C₁₆H₁₄N₄O₂ (space group P1̄); r2SCAN+rVV10; splitting of the top two valence bands: 0.01 eV